{"compound": "GaP", "space_group": "F4̄3m", "system": "Ga PKA, PKA coordinated by 4 P, 144-atom supercell, 0 K, recoil direction [-1 0.15 0.55], 46° from the direction to a bonded neighbor, impact parameter 1.1 Å with the P atom 4.4 Å ahead, single trajectory, PKA energy 27.1 eV", "method": "PBEsol on r²SCAN geometries", "remark": "not checked against measurements", "trajectory's peak potential energy above that of the defect-free crystal [eV]": 17.08}
{"compound": "SiC", "space_group": "P6₃mc", "system": "Si PKA, 4H, one of the inequivalent sites, 4 bonds to C, 192-atom cell, T = 0 K, recoil ~3° off [0001̄], 68° off the vector to a bonded neighbor, impact parameter b = 0.2 Å for C lying 3.1 Å ahead, E_PKA = 42.8 eV, single run", "method": "r²SCAN molecular dynamics", "ΔE_pot at 413.72 fs (relative to the pristine crystal) [eV]": 14.17}
{"compound": "AlN", "space_group": "P6₃mc", "system": "Al PKA, B4 (wurtzite) structure, knock-on atom with 4 bonds to N, 192-atom box at 0 K, knock-on direction [-0.73 1 -0.27 -0.28], 43° from aiming at a first neighbour, N atom at forward distance 3.5 Å and lateral offset 1.0 Å, one simulation with 88.7 eV initial kinetic energy", "method": "r²SCAN molecular dynamics", "ΔE_pot at 405.9 fs (relative to the pristine crystal) [eV]": 23.66}
{"compound": "AlF₃", "system": "F PKA, α-AlF₃, recoil atom with 2 Al neighbours, 176 atoms, 0 K, launched along [0.7 0.3 -1 0.95] at 28° to the nearest bonded neighbour, passing 0.8 Å from the F atom 5.0 Å along the track, one 42.8 eV trajectory", "method": "HSE06 on r²SCAN geometries", "remark": "not checked against measurements", "trajectory's peak potential energy above that of the defect-free crystal [eV]": 27.99}
{"compound": "MoS₂", "system": "Mo PKA, 2H phase, CN = 6 (S), 150-atom supercell, T = 0 K, r2SCAN+rVV10 lattice parameters, v₀ ∥ [-1 0.52 0.48 0.11], 36° from a bond axis, miss distance 0.9 Å to the Mo atom 3.0 Å ahead, single MD trajectory, 32.6 eV PKA", "method": "DFT-r2SCAN", "remark": "not checked against measurements", "trajectory's peak potential energy above that of the defect-free crystal [eV]": 24.27}
{"compound": "InP", "space_group": "F-43m", "system": "recoiling P atom, bonded to 4 In, 144-atom cell at 0 K, kicked along [-0.2 -1 -0.57], 29° from pointing at a bonded neighbour, on a line that passes 1.2 Å from the In atom 2.2 Å ahead, one trajectory after a recoil of 14.3 eV", "method": "HSE06 on r²SCAN geometries", "remark": "not checked against measurements", "trajectory's peak potential energy above that of the defect-free crystal [eV]": 12.54}